DFT results

Calculations on orthorhombic potassium thallium cadmium chloride KTl2CdCl5 (Immm) with HSE06 yield a theoretical direct gap Eg^dir of 4.17 eV, a theoretical energy gap including spin-orbit interaction of 3.92 eV and a theoretical SOC-corrected minimum direct gap of 4.04 eV.
With r²SCAN+rVV10, we obtain for monoclinic mercury gallium bromide HgGa2Br8 (C2/c) an energy above the ground-state hull of 0.0 meV/atom, an atomisation energy per atom of 2.51 eV per atom, a ρ_calc of 4.74 g/cm³ and a spin-orbit-corrected formation energy per atom of -0.812 eV per atom.
Calculations on VCuGaAl (Pmmm) with r2SCAN yield a real part of the relative permittivity at 633 nm of 8.8 and an imaginary part of the dielectric function at 633 nm of 17.
Calculations on tetragonal AuRb5O2S (P4/mmm) with r²SCAN+rVV10 shifted to the HSE06 gap yield a n∞ of 1.76, an optical permittivity ε_opt of 3.10, a real refractive index (589 nm) of 1.82, a long-wavelength birefringence of 0.095, an optical anisotropy Δn (589 nm) of 0.124 and an optical absorption edge at 1 μm⁻¹ (direct transitions only) of 3.04 eV.
With r2SCAN, we obtain for CsLiMoO4 (F-43m) a Pugh's ratio B/G of 2.67, a longitudinal sound velocity of 4.05 km/s, a transverse elastic wave velocity vt of 2.02 km/s, a Debye-averaged speed of sound of 2.27 km/s, a θD of 244 K and a minimum lattice contribution to the thermal conductivity of 0.59 W/m-K.
With r²SCAN+rVV10, we obtain for monoclinic silver bismuth tin sulfide AgBiSnS3 (P2_1/m) an electron effective mass along a direction 3° from [10−1] of 0.24 m_0, an electron mass parallel to the b-axis of 0.43 m_0 and an electron effective mass along a direction 5° from [101] of 0.77 m_0.
With HSE06, we obtain for trigonal Lu2CI2 (P-3m1) a theoretical direct gap Eg^dir of 1.79 eV, a theoretical energy gap including spin-orbit interaction of 0.74 eV and a theoretical SOC-corrected minimum direct gap of 1.72 eV.
Calculations on tetragonal intermetallic HfZrAu (P4/mmm) with r2SCAN yield a lightness in the CIE L*a*b* color space of 78, an a* of 2, a yellowness (b*) of -1 and a chroma (C*ab) of 3.
Calculations on RbK3(TeO3)2 (P321) with r²SCAN shifted to the HSE06 gap yield a n∞ of 1.70, an optical permittivity ε_opt of 2.91, a real refractive index (589 nm) of 1.74, a long-wavelength birefringence of 0.096, an optical anisotropy Δn (589 nm) of 0.108 and a reciprocal dispersive power of 29.
With r2SCAN, we obtain for the 119Sn Mössbauer resonance in monoclinic ordered Ta0.5Nb0.5IrSn (Pm) an average Mössbauer isomer shift (IS) referenced to CaSnO3 or SnO2 of 1.33 mm/s.
Calculations on ZnInGaTe3S (P1) with r²SCAN+rVV10 yield an electron effective mass of 0.23 m_0.
With r2SCAN, we obtain for tetragonal strontium gold zinc germanide SrAuZnGe2 (I-4m2) an intensity reflection coefficient at 450 nm of 54 %, an intensity reflection coefficient at 550 nm of 46 %, an intensity reflection coefficient at 633 nm of 44 % and an intensity reflection coefficient at 650 nm of 44 %.
Calculations on rhombohedral intermetallic Pt3AuSn6 (R-3m) with r2SCAN yield an unscreened Drude plasma frequency ħω_p of 4.99 eV, a minimum unscreened ħω_p over polarizations of 3.63 eV, a lowest plasmon energy ħω_pl of 13.79 eV, a −ε1/ε2 at 633 nm of 0.08, a total solar absorptance of an opaque surface of 35 % and a T_vis of a 10 nm film of 18 %.
With r2SCAN, we obtain for Y3Au7Sn3 (P63/m) a lightness in the CIE L*a*b* color space of 79, an a* of 1, a yellowness (b*) of 1 and a chroma (C*ab) of 2.
Calculations on monoclinic strontium cobalt niobium oxide SrCoNbO5 (C2/c) with HSE06 yield a max abs(m) in Co atomic spheres of 2.92 μB and a max abs(m) in O atomic spheres of 0.17 μB.
With r2SCAN, we obtain for orthorhombic calcium aluminum germanide Ca3Al2Ge2 (Immm) an Al 3p electron count per atom (filled states) of 2.6, a centre of gravity of the occupied Al 3p states with respect to the Fermi energy of -2.86 eV, a Ge 4s electron count per atom (filled states) of 1.5, a centre of gravity of the occupied Ge 4s states with respect to the Fermi energy of -8.61 eV, a Ge 4p electron count per atom (filled states) of 3.8 and a centre of gravity of the occupied Ge 4p states with respect to the Fermi energy of -2.28 eV.
Calculations on tetragonal ordered Hf0.5Ti0.5Mn (P4/mmm) with r2SCAN yield an imaginary part of the interband dielectric function at 0.5 eV of 36, an imaginary part of the interband dielectric function at 0.75 eV of 26, an imaginary part of the interband dielectric function at 1 eV of 20, an imaginary part of the interband dielectric function at 1.25 eV of 15, an imaginary part of the interband dielectric function at 1.5 eV of 11 and an imaginary part of the interband dielectric function at 2 eV of 10.
Calculations on Nd3Os4Ge13 (Pm-3n) with r2SCAN yield a D(EF) of 0.42 per eV per atom.
With r²SCAN+rVV10, we obtain for monoclinic bismuth indium sulfide BiIn3S4 (Cc) a shear modulus G of 15.8 GPa, a Young's modulus of 41.6 GPa, a transverse contraction ratio of 0.31, a ρ_calc of 5.57 g/cm³, a modulus of hydrostatic compression of 35.8 GPa and an AU of 0.58.
Calculations on monoclinic thallium cobalt titanium sulfide TlCoTiS3 (P2_1/m) with r2SCAN yield a Tl 6s electron count per atom (filled states) of 1.8, an occupied Tl 6s band centre relative to the VBM of -5.19 eV, a Tl 6p electron count per atom (filled states) of 0.9, a Co 3d electron count per atom (filled states) of 7.6, an occupied Co 3d band centre relative to the VBM of -2.50 eV and a Ti 3d electron count per atom (filled states) of 2.7.
With r2SCAN, we obtain for monoclinic intermetallic CrPd2Cu2 (C2/m) an average net Bader charge per Cr atom of 0.92 e, an average net Bader charge per Pd atom of -0.49 e and an average net Bader charge per Cu atom of 0.03 e.
With r2SCAN, we obtain for Ag4Zn3Al (I4/mmm) an average net Bader charge per Ag atom of -0.45 e, an average net Bader charge per Zn atom of 0.24 e and an average net Bader charge per Al atom of 1.09 e.
With r2SCAN, we obtain for tetragonal yttrium copper fluoride YCu2F8 (I422) an EFG tensor eigenvalue Vzz for Y of 2.49 ×10²¹ V/m², an asymmetry parameter of the electric field gradient at Y of 0.00, an EFG tensor eigenvalue Vzz for Cu of -19.7 ×10²¹ V/m², an asymmetry parameter of the electric field gradient at Cu of 0.03, a magnitude of CQ(Cu) of 105 MHz and a maximum copper nuclear quadrupole resonance (NQR) frequency of 52.3 MHz.
With r2SCAN, we obtain for monoclinic ordered In0.25Ga0.75N (Cm) a shear modulus G of 91.9 GPa, a Young's modulus of 235 GPa, a transverse contraction ratio of 0.28, a ρ_calc of 6.37 g/cm³, a modulus of hydrostatic compression of 177 GPa and an AU of 0.13.
Calculations on monoclinic potassium yttrium rhodium oxide K3Y2RhO6 (C2/m) with HSE06 yield a theoretical direct gap Eg^dir of 3.81 eV and a theoretical energy gap including spin-orbit interaction of 3.72 eV.
With HSE06, we obtain for tetragonal cesium potassium uranium oxide CsKU2O7 (P4/mmm) a theoretical E_gap of 3.5 eV.
With r²SCAN shifted to the HSE06 gap, we obtain for tetragonal intermetallic K2Ga3 (I4/mmm) a n∞ of 3.91, an optical permittivity ε_opt of 15.3, a real refractive index (589 nm) of 5.03, a long-wavelength birefringence of 0.352, an optical anisotropy Δn (589 nm) of 0.682 and an optical absorption edge at 1 μm⁻¹ (direct transitions only) of 0.97 eV.
Calculations on orthorhombic intermetallic CoRhIr (Imm2) with r2SCAN yield a N(EF) including spin-orbit coupling of 1.24 per eV per atom and a cohesive energy including spin-orbit coupling of 5.37 eV per atom.
Calculations on triclinic CaMn2P4O14 (P1) with r²SCAN+U yield a ΔE to next VB (same spin) of 0.04 eV.
With r²SCAN+rVV10, we obtain for monoclinic barium calcium tin antimonide Ba2CaSn2Sb4 (C2/m) a theoretical energy gap including spin-orbit interaction of 0.00 eV.
With r2SCAN, we obtain for tetragonal calcium chromium copper arsenide CaCrCuAs2 (I-4m2) a bulk resistivity times mean free path along the axis where the product is largest of 30.4 ×10⁻¹⁶ Ω m² and a charge-current spin polarization Pj of 100 %.
Calculations on tetragonal PdSrRaO2F2 (I4mm) with r2SCAN yield a theoretical E_gap of 0.0 eV.